- ordered Hf0.5Zr0.5O2 [#7], (W_Hf–Y_Hf) defect complex, polar orthorhombic phase, Hf and Zr in alternate (001) planes, charge 0, spin 1/2, about C1 symmetry, nucleus: Zr with 7 O at 2.02 to 2.27 Å, 3.41 Å from the atom with the most spin: r2SCAN on HSE06 geometries (remark: hardly checked against measurements for such a metal; the isotropic part is numerically unsure by about 3 MHz; the isotropic part lacks core polarization; in a test radical the isotropic part was over 25% off the all-electron value) isotropic component of the ⁹¹Zr hyperfine tensor -5.19 MHz
- monoclinic ZrO2 [P21/c], Ag on Zr's site, charge 0, spin 1/2, about C1 symmetry, nucleus: Zr with 7 O at 2.08 to 2.18 Å, 2.08 Å from the atom with the most spin: DD-PBE0 on HSE06 geometries (remark: a lower, rearranged state exists; the isotropic part is numerically unsure by about 3 MHz; the isotropic part lacks core polarization) isotropic component of the ⁹¹Zr hyperfine tensor 12.8 MHz